Simulation summary

When a Ga atom (bonded to 5 O; 3.96 Å from the defect) at an O vacancy holding one H (charge -1; as H on metal; the missing O was bonded to 1 In, 1 Ga and 2 Zn; nearest metals Zn at 1.7 Å, Zn at 1.8 Å, Ga at 1.8 Å, In at 2.6 Å and Zn at 3.3 Å) in amorphous InGaZnO4 quenched at 270 K/ps is calculated with r²SCAN (remark: not checked against measurements; a learned potential made the glass; it may ionize in a larger cell; metals trap two of the electrons, and in HSE06 such forms are almost never as stable as charge +1; without the cell's charged background, about 0.2 eV higher per unit of positive charge; with the core hole its sign may differ), the Ga 1s binding energy shift in the initial-state approximation, relative to the Ga mean in the pristine film is -0.29 eV and the initial-state Ga 1s core-level binding energy shift relative to the same atom in the defect-free structure is -0.18 eV.

We ran r²SCAN on a Ga atom (bonded to 4 O; 3.81 Å from the defect) at interstitial H (charge +1; as a hydroxyl; nearest metals Ga at 2.4 Å, In at 2.7 Å, In at 2.7 Å, Ga at 3.0 Å and Zn at 3.3 Å) in amorphous 1:3:2 indium-gallium-zinc oxide (remark: not checked against measurements; a learned potential made the glass; without the cell's charged background, about 0.2 eV higher per unit of positive charge; with the core hole its sign may differ) and found that its Ga 1s binding energy shift in the initial-state approximation, relative to the Ga mean in the pristine film is -0.02 eV and its initial-state Ga 1s core-level binding energy shift relative to the same atom in the defect-free structure is 0.04 eV.